compound  case  functional  result
[WO(C6H4O2)(C6H5O2)(OH)]⁰(aq)  distorted octahedral, singlet, ligand bound by 3 phenolic O and 1 phenolic OH, protonated at coordinated phenolic O; ligand, in any protonation state: catecholate  ωB97M-V/SMD//B3LYP-D4 with no outer waters  E_HOMO -8.302 eV; energy of the lowest unoccupied molecular orbital (which may be diffuse) -0.482 eV; ΔG_solv (implicit solvent) -82.0 kJ/mol; dipole moment μ 9.86 D
aqueous [CrO3F]⁻ ion  tetrahedral, S = 0  ωB97M-V/SMD//B3LYP-D4 with no outer waters  E_HOMO -10.592 eV; energy of the lowest unoccupied molecular orbital (which may be diffuse) -0.467 eV; ΔG_solv (implicit solvent) -234.8 kJ/mol; μ about the COM 0.88 D